DFT results

Calculations on Pca21 HfO2(100) on Fm-3m TaC(100) with r2SCAN+rVV10 (remark: this method missed its lab check) yield a normal component of the film's electronic dielectric tensor of 4.64. Calculations on hexagonal AlN(11-20) on fcc Pt(111) with r2SCAN+rVV10 (remark: this method missed its lab check) yield a normal component of the film's electronic dielectric tensor of 4.20. With r2SCAN+rVV10, we obtain for cubic MgAl2O4(100) on hexagonal WN(10-12) (remark: this method missed its lab check) a normal component of the film's electronic dielectric tensor of 2.94. Calculations on R-3m YOF(0001) on Im-3m Nb(100) with r2SCAN+rVV10 (remark: this method missed its lab check) yield a normal component of the film's electronic dielectric tensor of 3.11. With r2SCAN+rVV10, we obtain for I-42m Zr3GeO8(001) on Fm-3m NbN(100) (remark: carriers leaked into the film; this method missed its lab check) a normal component of the film's electronic dielectric tensor of 4.56. With r2SCAN+rVV10, we obtain for Fm-3m ZrO2(111), distorted by relaxation, on Fm-3m TaC(100) (remark: this method missed its lab check) a normal component of the film's electronic dielectric tensor of 5.22. With r2SCAN+rVV10, we obtain for X1-La2SiO5(010) on bcc Mo(100) (remark: this method missed its lab check) a normal component of the film's electronic dielectric tensor of 3.66. With r2SCAN+rVV10, we obtain for hexagonal BeO(11-20) on fcc Ag(100) (remark: this method missed its lab check) a normal component of the film's electronic dielectric tensor of 2.95.